First-principles data

| Crystal | Symmetry | System | Functional | Remark | Result |
|---|---|---|---|---|---|
| GeHf₂ | #189 | neutral interstitial hydrogen (Hᵢ), 27-site supercell | DFT-PBEsol | - | density of states within about 0.4 eV of the Fermi level 0.437 states/eV per atom |
| Hf3TiPd2 | P4mm | - | hybrid DFT (HSE06) | - | density of states within about 0.4 eV of the Fermi level 0.539 states/eV per atom |
| AgBiTe₂ | #166 | phosphorus incorporated on the tellurium sublattice (P_Te), substituted fraction x = 1/14 | hybrid DFT (HSE06) | - | density of states within about 0.4 eV of the Fermi level 0.270 states/eV per atom |
| FeGaNbNi | #119 | platinum incorporated on the iron sublattice (Pt_Fe), substituted fraction x = 1/8 | DFT-PBEsol | - | density of states within about 0.4 eV of the Fermi level 0.751 states/eV per atom |
| Cu₄MnPd | #216 | neutral copper vacancy (V_Cu), 24-site supercell | DFT (r2SCAN) | - | density of states within about 0.4 eV of the Fermi level 0.394 states/eV per atom; spin polarisation near the Fermi level -14.90 %; net spin moment of the cell 17.8 μB; largest spin moment on one atom 4.332 μB |
| Co₂Fe₃Ni₂ | #160 | - | BEEF-vdW | - | density of states within about 0.4 eV of the Fermi level 1.172 states/eV per atom; spin polarisation near the Fermi level -51.77 %; largest spin moment on one atom 2.478 μB |
| In₃Sb₃Sc₁₀ | #189 | hafnium incorporated on the scandium sublattice (Hf_Sc) (next to 3 In, 3 Sb and 2 Sc), substituted fraction x = 1/20 | DFT (r2SCAN) | - | density of states within about 0.4 eV of the Fermi level 0.744 states/eV per atom |
| Al₅RuTi | #123 | - | AM05 | - | density of states within about 0.4 eV of the Fermi level 0.443 states/eV per atom |
| Ga₂Pd₇Sc | #139 | lithium incorporated on the palladium sublattice (Li_Pd) (4-fold site), with 14.3% lithium | DFT (LDA) | - | density of states within about 0.4 eV of the Fermi level 0.339 states/eV per atom |
| FeCo4 | P-6m2 | - | DFT (r2SCAN) | - | density of states within about 0.4 eV of the Fermi level 0.900 states/eV per atom; spin polarisation near the Fermi level -72.42 %; largest spin moment on one atom 2.652 μB |
| Ge₃O₂Sc₄Y₂ | #139 | silicon incorporated on the germanium sublattice (Si_Ge) (9-fold site), with 16.7% silicon | hybrid DFT (HSE06) | - | density of states within about 0.4 eV of the Fermi level 0.423 states/eV per atom |
| AuPdS₄V₂ | #164 | - | DFT (LDA) | - | density of states within about 0.4 eV of the Fermi level 0.439 states/eV per atom |
| Cu₃NiPt₂ | #12 | - | DFT (r2SCAN) | - | density of states within about 0.4 eV of the Fermi level 0.644 states/eV per atom |
| AgAu₂BaGa | #119 | neutral gold vacancy (V_Au), 25-site supercell | HISS | - | density of states within about 0.4 eV of the Fermi level 0.394 states/eV per atom |
| AgMnS₄Ti | #74 | indium incorporated on the titanium sublattice (In_Ti), substituted fraction x = 1/4 | DFT-PBEsol | - | density of states within about 0.4 eV of the Fermi level 0.485 states/eV per atom; net spin moment of the cell 0.062 μB; largest spin moment on one atom 2.845 μB |
| MoPd₆Zn | #123 | neutral interstitial boron (Bᵢ), 32-site supercell | hybrid DFT (HSE06) | - | density of states within about 0.4 eV of the Fermi level 0.310 states/eV per atom |
| Ta3AlC | Cmcm | Hf substituting for Ta (15-fold site), 16.7% Hf | DFT (r2SCAN) | - | density of states within about 0.4 eV of the Fermi level 0.384 states/eV per atom |
| BaCu4Se3 | Cmcm | As substituting for Se (6-fold site), 1 in 12 | DFT-PBEsol | - | density of states within about 0.4 eV of the Fermi level 0.258 states/eV per atom |
| TiV3O8 | Immm | - | GAM | - | density of states within about 0.4 eV of the Fermi level 0.500 states/eV per atom; spin polarisation near the Fermi level 98.83 %; largest spin moment on one atom 1.135 μB |
| Ca₄InZn₃ | #139 | - | DFT-PBEsol | doubtful | density of states within about 0.4 eV of the Fermi level 0.643 states/eV per atom |
| Rh5GaS8 | F222 | neutral Ga-on-Rh antisite (6-fold site), 28-atom cell | HSEsol | - | density of states within about 0.4 eV of the Fermi level 0.174 states/eV per atom |
| fluorite-type PtSn₂ | #225 | tantalum incorporated on the tin sublattice (Ta_Sn), substituted fraction x = 1/16 | TM | - | density of states within about 0.4 eV of the Fermi level 0.392 states/eV per atom |
| Ga₃Nb₃Sb₃Ti₇ | #189 | neutral antimony vacancy (V_Sb), 32-site supercell | hybrid DFT (HSE06) | doubtful: the average over energy may be far from the value at the Fermi level itself, and can even change the other way | density of states within about 0.4 eV of the Fermi level 0.584 states/eV per atom |
| AgCu₄Ge₃La₂ | #115 | - | DFT-PBEsol | - | density of states within about 0.4 eV of the Fermi level 0.422 states/eV per atom |